BAs (F-43m) at 3.12% Be occupancy of the B site (1.1×10²¹ Be atoms per cm³), neutral dopants in a periodic supercell, undoped r2SCAN lattice parameters, without SOC
functional: LAK on r2SCAN geometries
remark: not checked against measurements
free holes per dopant: 1

polar Pca2₁ phase of Hf0.5Zr0.5O2 with 6.25 cat.% Gd and compensating vacancies on 1.56% of O sites, (001) film, +2% biaxial strain, Hf15Zr15Gd2O63 SQS cell, homogeneous polarization switching via the tetragonal phase
functional: r2SCAN+rVV10
remark: not checked against measurements; the tetragonal structure is no minimum here, so the path may pass by others
polarization switching barrier: 46.5 meV per formula unit
energy difference between the reversed and initial states at fixed dopant positions: 19.3 meV per formula unit
½ΔP on switching, c-axis component: 41.6 μC/cm²

amorphous Ga-Zn mixed oxide with a molar Ga-to-Zn ratio of 2:1, O atom (bonded to 2 Ga and 1 Zn at 1.87 to 1.94 Å), quenched structure 4, no defects
functional: HSE06 on r2SCAN geometries
remark: such values missed their lab check; a learned potential made the glass
nuclear quadrupole coupling constant C_Q of ¹⁷O: 5.36 MHz

SnF4(001), ligand transfer F* + TiCl4 → Cl* + TiFCl3, which hands Cl to a top Sn atom (originally bonded to 6 F; already with 2 Cl in place of as many F), 1.65 nm² cell
functional: rev-vdW-DF2//r2SCAN+rVV10
remark: r2SCAN+rVV10 missed its lab check on barriers; a higher saddle may lie on the way; a lower path may exist
activation energy Ea, referenced to the adsorbed state: 0.60 eV
transition-state energy vs. reactants at infinite separation: 0.27 eV
reverse barrier from the adsorbed products: 0.44 eV
effective activation energy Ea,eff (largest uphill climb from any state to a later one, desorption included): 0.60 eV

reaction Si3H8* → SiH3SiH2SiH2* + H* on Si-terminated MnP-type RhSi(011) (axes b < a < c) precovered with 4.4 CH2CHCH2 per nm², supercell area of 1.58 nm²
functional: harmonic transition-state theory on rev-vdW-DF2
remark: this method missed its lab check on clean surfaces' barriers; the layer rearranges into a higher form than its reference, and a lower one may exist
base-10 logarithm of the forward reaction rate constant in s⁻¹ at 200 °C: -4.1
base-10 logarithm of the forward reaction rate constant in s⁻¹ at 300 °C: -1.4
base-10 logarithm of the forward reaction rate constant in s⁻¹ at 400 °C: 0.6
log10 of the reactive sticking coefficient at 300 °C, neglecting site blocking by the layer: -14.4

near-interfacial V_O center in the SiO2 (amorphous)/β-Ga2O3(-201) stack, 6.1 Å into the β-Ga2O3 from interface 2, at a site bonded to 4 Ga, Fermi level at the VBM of β-Ga2O3, against O2 molecules
functional: HISS
remark: one site in one model; not checked against measurements
formation energy (q = +1): 1.51 eV
formation energy (q = 0): 4.81 eV

non-crystalline InGaZnO4 carrying 6.9 OH per nm² of surface, surface O atom (bonded to Ga, and to Ti of the adsorbate; 0.4 Å below the adsorbate-free surface's top heavy atom) beside the adsorbed product of the step O-TiCl3* + H2O → O-TiCl2(OH)* + HCl (earlier: TiCl4 binds at O-H and loses Cl as HCl), at a coverage of 0.86/nm²
functional: r2SCAN+rVV10
remark: one small patch, and a learned potential made the glass; the surface is metastable, as it has a lower form; the product may have lower forms
bond length d(O-Ga): 1.87 angstrom
O–Ti(ads) bond length: 1.73 angstrom

(110)-oriented SrZrO3/BaZrO3 perovskite superlattice, 1/1 cation-layer stacking, stress-free
functional: r2SCAN+rVV10
remark: not checked against measurements
ΔEf w.r.t. 0.5 SrZrO3 + 0.5 BaZrO3 (both perovskite): 61.7 meV per formula unit

ordered Mg0.25Zn0.75Se (space group #215), interstitial fluorine, chemically ordered alloy
functional: r2SCAN
Bader charge on F for defect charge state q = +1: -0.85 e
Bader charge on F for defect charge state q = -1: -0.89 e

gas-phase silylation reaction CuI + SiH2Cl2 → Cu(SiHCl2) + HI
functional: ωB97X-D3(BJ)
Cu–Si internuclear separation for the new bond in the first-listed product: 2.24 angstrom
Mayer bond order of the first product's new copper–silicon bond: 1.05
Hirshfeld atomic charge of copper in product 1: 0.28 e
r(H–I) for the bond formed in the second product: 1.61 angstrom
Mayer's bond order for the new hydrogen-iodine bond in the second-listed product: 0.99

reactant complex of the gas-phase abstraction Ru(PhEt)(chd) + F → Ru(cyclo[C(CHCH3)CHCHCHCHCH])(chd) + HF, doublet; PhEt: ethylbenzene, chd: 1,3-cyclohexadiene
functional: ωB97M-V//ωB97X-D3(BJ)
remark: not checked against measurements
enthalpy change from the free reactants at 298 K: -240.8 kJ/mol

amorphous InGaZnO_x (In/Ga/Zn molar ratio 1/3/2), O atom (bonded to 2 Ga and 1 Zn; 2.44 Å from the defect) at an O vacancy (charge 0; the missing O was bonded to 3 Ga; nearest metals Ga at 1.6 Å, Ga at 2.5 Å, Zn at 2.6 Å, Ga at 2.6 Å and Ga at 3.3 Å)
functional: r2SCAN
remark: such values missed their lab check; a learned potential made the glass
nuclear quadrupole coupling constant C_Q of ¹⁷O: 4.92 MHz
quadrupolar asymmetry parameter ηQ: 0.87

HfO2 (space group Pca21), W on Hf's site, net spin 2 μB at charge -2 and 1 μB at charge -3
functional: HSE06
remark: one charge is never the lowest (negative U); such energies were too low in their lab check
vertical photoionisation energy for electron release from charge state -3: 2.23 eV
photon energy of vertical emission on hole capture at charge -3, if radiative: 3.86 eV

amorphous InGaZnO_x (In/Ga/Zn molar ratio 1/3/6), O atom (bonded to 1 Ga and 2 Zn; to 1 In, 1 Ga and 1 Zn without the defect; 2.77 Å from the defect) at an O vacancy holding one H (charge -1; as H on metal; the missing O was bonded to 1 Ga and 2 Zn; nearest metals Ga at 1.8 Å, Zn at 1.9 Å, Zn at 2.5 Å, Ga at 2.9 Å and Zn at 3.4 Å)
functional: r2SCAN
remark: such values missed their lab check; a learned potential made the glass; it may ionize in a larger cell; metals trap two of the electrons, and in HSE06 such forms are almost never as stable as charge +1
nuclear quadrupole coupling constant C_Q of ¹⁷O: 5.24 MHz
quadrupolar asymmetry parameter ηQ: 0.65

TiSi2 (space group #63), vacancy-assisted lanthanum migration, Si-site substitution plus Si vacancy, a < c < b cell convention
functional: r2SCAN
remark: not checked against measurements; activation energies built on it missed their lab check
migration energy along [100]: 2.38 eV
upper-bound migration barrier for diffusion in the (010) plane: 2.47 eV
Em (3D), upper bound: 3.96 eV
highest saddle-point energy for solute jumps, relative to the most stable solute–vacancy pair: 2.38 eV

Mo3Si (space group #223), interstitial nitrogen, energetically preferred site, N with 1 Si and 2 Mo neighbors
functional: r2SCAN
N LVM energy (lowest of 3 modes, fixed host): 46 meV
N LVM energy (middle of 3 modes, fixed host): 74 meV
highest N vibrational frequency ħω in the rigid-lattice approximation: 101 meV